Compound	Space group	System	Functional	Remark	Result
Co3VZr2 (10-10)	P6_3/mmc	13.0 Å thick layer	r²SCAN	-	mean nearest-neighbor separation 2.491 Å; distance between the top and bottom atomic planes of the slab 11.70 Å; minimum interatomic distance 2.294 Å
kaliochalcite (KH3Cu2S2O10)	-	-	HSE	doubtful	calculated largest spacing between adjacent energy levels near the Fermi level 3.861 eV
In2Cd3O6	R3m	Mg on the In site (MgIn) (5-fold site), substituted fraction x = 1/6	r²SCAN	doubtful: the moment doesn't fit the electron count, so bands are partly filled on this k-mesh	total spin magnetic moment of the cell 0.646 μB; maximum site-projected spin moment 0.164 μB
Al6WNb (010)	C2/m	9.7 Å thick layer	r²SCAN	-	mean nearest-neighbor separation 2.654 Å; distance between the top and bottom atomic planes of the slab 7.755 Å; minimum interatomic distance 2.539 Å
Cu2LiKCl4 (001)	I222	16.0 Å thick layer	LDA	-	ionization energy 5.4 eV
PbHgEu (10-10)	P6_3mc	17.2 Å thick layer	GGA-PBEsol	-	E_surf 0.9 J/m²
CoTa4Si (100)	I422	12.2 Å thick layer	LDA	-	density of electronic states g(E) within roughly 0.2 eV on either side of the Fermi level 0.915 states/eV per atom
Al6Ni3NbTa2	Cm	-	r2SCAN+SOC	-	density of electronic states g(E) within roughly 0.4 eV on either side of the Fermi level 0.597 states/eV per atom